Calculated properties

Q: What does r2SCAN + SOC give for C6H8B2O4 (P-1)?
A: The VB spin splitting is 0.00 meV, the linear spin-splitting coefficient for holes is 0.00 eV Å, the spin splitting of the conduction band is 0.00 meV and the linear spin-splitting coefficient of the conduction band is 0.00 eV Å.